Simulation summary

Compound; Space group; System; Theory; Remark; Result
single oxygen vacancy near the interface between (100)-oriented orthorhombic HfO₂ and the amorphous SiO₂ beneath it; -; 5.0 Å into the amorphous SiO2 from interface 1, total charge 0, reaction: Si-Si + a free H atom → Si• + H-Si, or a bridge of H; HSE06; "one path at one site in one model; an end point may not be fully relaxed; may include a change elsewhere in the stack; the climb out of an intermediate well exceeds this barrier; more than one step, with one saddle converged; not checked against measurements"; ETS − EIS 0.05 eV
ordered Hf₀.₅Zr₀.₅O₂; Pc, monoclinic; Fe_Hf, spin-polarized, total moment 6 μB at charge state 0 and 5 μB at charge state -1; HSE06; "the same atoms are lower as another defect; the spin is unsure"; "total mass-weighted distortion ΔQ (0/-1) 2.97 amu^½ Å; ΔR_max between charge states 0 and -1 0.21 Å"
diamond-cubic germanium; -; nearest-neighbor Sb_Ge–S_Ge pair, at the measured lattice, charge +1, atom: Ge with 1 S at 2.39 Å and 3 Ge at 2.44 to 2.47 Å, 2.4 Å from the defect; r2SCAN ΔSCF; "such values missed their lab check; one k-point can split like atoms by about 0.3 eV"; initial-state Ge 2p binding-energy shift with respect to the pristine crystal 0.70 eV
gas-phase dissociation PtCpMe3 → PtCpMe2 + CH3; -; -; r2SCAN-D4//ωB97X-D3(BJ); not checked against measurements; 0 K bond dissociation energy 2.06 eV
metal-ferroelectric-metal stack of (111)-oriented Pca2_1 Hf₀.₅Zr₀.₅O₂ and Pt(111) electrodes at zero bias; -; 6 cation planes thick, ordered alloy, fcc Pt strained to fit the film, abrupt single-domain model, polarization counted from cubic fluorite, with 1/2 O added for each outermost cation at its top interface, polarized away from the top interface, at the interface that the polarization points away from; r2SCAN+rVV10; "not checked against measurements; an electrode reconstructed"; "areal density of Zr(film)–Pt(electrode) contacts 2.2 per nm²; minimum d(Zr–Pt) across the interface (film Zr, electrode Pt) 3.63 Å; ⟨d⟩ of Zr(film)–Pt(electrode) contacts 3.63 Å"
B1 magnesium oxide; -; nearest-neighbor V_O–Ti_Mg pair, charge +1, spin 1/2, about C2v symmetry, nucleus: Mg with 5 O at 2.06 to 2.10 Å, 4.23 Å from the atom with the most spin; PBEsol on HSE06 geometries; the isotropic part lacks core polarization; "²⁵Mg isotropic hyperfine coupling constant 2.77 MHz; anisotropic ²⁵Mg hyperfine coupling constant b (A∥ = a + 2b) 0.11 MHz"
w-aluminum nitride; -; nearest-neighbor V_Al–S_N pair, spin-polarized, total moment 3 μB at charge state +1 and 2 μB at charge state 0; r2SCAN; "the spin is unsure; such barriers missed their lab check, and real ones can be far lower"; Marcus barrier height for hole trapping at the defect with charge 0 0.09 eV
gaseous Pb2(hmds)2(OiPr)2 in the saturated vapor over solid Pb2(hmds)2(OiPr)2; -; molecular crystal, space group P1̄, Z = 1 in the primitive cell; r2SCAN-D4//rev-vdW-DF2; "the same calculation in rev-vdW-DF2 missed its lab check on differences between like compounds; melting and decomposition are ignored; this method overstates metal-organics' vapor pressures, on average over tenfold"; vapour-phase mole fraction at the temperature where the vapour pressure reaches 1 Torr 1
(CH₃)₃CNH₂ on Cp-precovered Mo(110) (2.3 Cp/nm²); -; 1.75 nm² surface supercell; r2SCAN+rVV10//rev-vdW-DF2; the same calculation in rev-vdW-DF2 missed its lab check on clean surfaces; Ead (negative = bound) -1.18 eV
Al₃Sc (scandium trialuminide); Pm3̄m, cubic; random distribution of Zn on the Al sublattice, 16% of Al sites, equivalent to 12.0 per 100 total lattice sites; PBEsol; -; "mass density 3.59 g/cm³; volumetric strain with respect to the ideal crystal with an equal number of sites (error bar of at least 0.5 percentage points) -1.4 %"
hydrogen-covered InN(0001̄); -; "reaction AlCl3(g) + H* → AlCl2* + HCl(g) (exchange with a surface group; the molecule's Cl atom bonds to the surface group's H atom, and the rest of the molecule stays on the surface) at a surface N atom, fractional H surface coverage 0.75, slab supercell with 1.30 nm² surface area per side"; r2SCAN+rVV10; not checked against measurements; "activation energy from the adsorbed state 3.00 eV; relative energy of the transition state (zero = separated reactants) -0.79 eV; reverse barrier from an intermediate 0.59 eV; overall barrier height, largest energy difference between any state and a later, higher one, counting desorption 3.28 eV"
amorphous Si3N4 with 4.3 F and 4.3 NH per nm²; -; "C atom (in C2H3O2; bonded to 2 O and C) of reacted acetic acid (split into C2H3O2 (on Si) and H (on N)), coverage 0.86 per nm²"; r2SCAN+rVV10; "one small patch, and a learned potential made the glass; the surface is metastable, as it has a lower form; other products may be lower"; "minimum bond distance r_min(C–O) 1.23 Å; d_max(C–O) 1.30 Å; bond distance R(C–C) 1.50 Å; height h above the top non-H atom of the adsorbate-free slab 0.9 Å"